DFT results

cobalt aluminum gallium germanide Co4Al3GaGe4 in I4mm, tetragonal by LAK (remark: doubtful: it includes the strain energy of another functional's geometry) → heat of formation -0.10 eV per atom
scandium gallium nitride Sc5Ga3N8 in P4mm, tetragonal by DFT-PBEsol → heat of formation -1.31 eV per atom
GaAlMn2LaC in P4mm, tetragonal by SevenNet-0 (machine-learned potential) → heat of formation -0.38 eV per atom
Ti-Nb-Sn compound Ti2NbSn in P4/mmm, tetragonal by DFT-r2SCAN → heat of formation -0.31 eV per atom
In4NP2As in P-4m2, tetragonal by DFT-r2SCAN → heat of formation -0.20 eV per atom
Ti3PbB in Pm-3m by DFT-r2SCAN → heat of formation -0.42 eV per atom
scandium indium aluminum nitride Sc2InAlN4 in Pm, monoclinic by DFT-r2SCAN → heat of formation -1.37 eV per atom
hafnium tungsten boride HfW3B4 in Pmm2, orthorhombic by optB88-vdW (remark: doubtful: it includes the strain energy of another functional's geometry) → heat of formation -0.45 eV per atom
TiNb3S8 in R3m by DFT-r2SCAN (remark: doubtful: it includes the strain energy of another functional's geometry) → heat of formation -1.25 eV per atom
ZnScPO in P4/nmm, tetragonal by AM05 → heat of formation -1.71 eV per atom
hafnium tungsten silicide HfWSi in Pnma, orthorhombic by DFT-r2SCAN → heat of formation -0.65 eV per atom
barium magnesium selenide BaMgSe2 in Pmmn, orthorhombic by r²SCAN+SOC → heat of formation -1.90 eV per atom
Sr-Cu-Zn-Ga compound SrCuZnGa2 in I-4m2, tetragonal by GAM → heat of formation -0.06 eV per atom
Ba-Au compound Ba2Au in P-3m1, trigonal by optB86b-vdW → heat of formation -0.51 eV per atom
AlGa2InSb3As in P1, triclinic by DFT-PBEsol → heat of formation -0.14 eV per atom
strontium scandium oxide SrSc2O4 in Pnma, orthorhombic by DFT-PBEsol → heat of formation -3.45 eV per atom